## wurtz-stannite CdCu$_2$SiS$_4$, palladium at the cadmium position (PdCd), 1-in-4 replacement
DFT (LDA) results
remark: doubtful: it includes the strain energy of another functional's geometry
substitution energy E$_{sub}$: 1.5 eV

## TiAu4 (C2/m), Cr substituting for Ti, 1 in 6
DFT (r2SCAN) results
substitution energy E$_{sub}$: 1.1 eV

## W$_3$S$_4$Te$_2$ (Cm, no. 8), molybdenum at the tungsten position (MoW) (next to 5 S and 1 Te), 1-in-9 replacement
r2SCAN+D3(BJ)-ATM results
substitution energy E$_{sub}$: -0.3 eV

## TaCr2 (Fd-3m), Pb substituting for Cr, 1 in 16
AM05 results
remark: doubtful: it includes the strain energy of another functional's geometry
substitution energy E$_{sub}$: 2.5 eV

## Y4Sb3Bi (Pm-3m), Se substituting for Bi, 1 in 4
DFT (r2SCAN) results
remark: doubtful
substitution energy E$_{sub}$: -2.0 eV

## chalcopyrite ZnSnP2 (I-42d), Hf substituting for Zn, 1 in 8
r2SCAN+D3(BJ)-ATM results
substitution energy E$_{sub}$: 1.0 eV

## Al$_2$ScCNO (R$\bar{3}$m, no. 166), lutetium at the scandium position (LuSc) (next to 6 C), 1-in-6 replacement
PET-OMat-S (machine-learned potential) results
substitution energy E$_{sub}$: 0.4 eV

## Sr$_4$PSe$_2$ (Cmcm, no. 63), tellurium at the phosphorus position (TeP), 1-in-6 replacement
DFT (r2SCAN) results
substitution energy E$_{sub}$: -0.6 eV

## C15 ZrMo2 (Fd-3m), Hf substituting for Zr, 1 in 8
DFT (r2SCAN) results
substitution energy E$_{sub}$: -0.1 eV

## Mo$_3$NbSe$_4$Te$_4$ (P3m1, no. 156), indium at the molybdenum position (InMo) (next to 6 Se), 1-in-9 replacement
vdW-DF-cx results
remark: doubtful: it includes the strain energy of another functional's geometry
substitution energy E$_{sub}$: 2.6 eV

## Zr$_5$Te$_6$ (P$\bar{3}$m1, no. 164), titanium at the zirconium position (TiZr) (site 4 of 4), 1-in-15 replacement
DFT (PBEsol) results
substitution energy E$_{sub}$: 0.5 eV

## In$_3$N$_2$P (Cc, no. 9), arsenic at the phosphorus position (AsP), 1-in-6 replacement
DFT (r2SCAN) results
substitution energy E$_{sub}$: 0.2 eV

## chalcopyrite CuBS$_2$, germanium at the copper position (GeCu), 1-in-8 replacement
DFT (LDA) results
remark: doubtful: it includes the strain energy of another functional's geometry
substitution energy E$_{sub}$: 4.0 eV

## GeC (P3m1, no. 156), gallium at the germanium position (GaGe) (site 5 of 5), 1-in-15 replacement
PET-OMAD-S+D3(BJ) (machine-learned potential) results
substitution energy E$_{sub}$: 0.9 eV

## PbCuYS$_3$ (Pnma, no. 62), antimony at the lead position (SbPb), 1-in-8 replacement
r2SCAN+rVV10 results
remark: doubtful: it includes the strain energy of another functional's geometry
substitution energy E$_{sub}$: 2.1 eV

## AlSr (Cmcm, no. 63), tin at the aluminum position (SnAl) (4-fold site), 1-in-16 replacement
hybrid DFT (HSE06) results
substitution energy E$_{sub}$: -0.7 eV

## InAuHf (F$\bar{4}$3m, no. 216), silver at the gold position (AgAu), 1-in-16 replacement
hybrid DFT (HSE06) results
remark: doubtful: it includes the strain energy of another functional's geometry
substitution energy E$_{sub}$: 1.5 eV

## ordered RbAgSe$_{0.5}$Te$_{0.5}$ (P$\bar{6}$m2, no. 187), lead at the silver position (PbAg) (next to 3 Te), 1-in-8 replacement
hybrid DFT (HSE06) results
remark: doubtful: it includes the strain energy of another functional's geometry
substitution energy E$_{sub}$: 1.7 eV

## orthorhombic TaLaO$_4$, hafnium at the lanthanum position (HfLa), 1-in-4 replacement
MACE-MPA-0 (machine-learned potential) results
substitution energy E$_{sub}$: 1.1 eV

## PdKCsH$_4$ (I$\bar{4}$m2, no. 119), rubidium at the cesium position (RbCs), 1-in-4 replacement
rVV10 results
substitution energy E$_{sub}$: -0.1 eV

## CuTiZr (P4/nmm, no. 129), vanadium at the titanium position, 1-in-8 replacement
hybrid DFT (HSE06) results
substitution energy E$_{sub}$: 0.7 eV

## Cu2HgSiSe2Te2 (Fmm2), In substituting for Hg, 1 in 4
DFT (r2SCAN) results
substitution energy E$_{sub}$: -0.1 eV

## MgTe$_2$ (Pnnm, no. 58), antimony at the tellurium position (SbTe), 1-in-32 replacement
MS-B86bl results
remark: doubtful: it includes the strain energy of another functional's geometry
substitution energy E$_{sub}$: 1.3 eV

## ZnSnSb2 (I-42d), Ta substituting for Sn, 1 in 8
r2SCAN+D3(BJ)-ATM results
substitution energy E$_{sub}$: 2.2 eV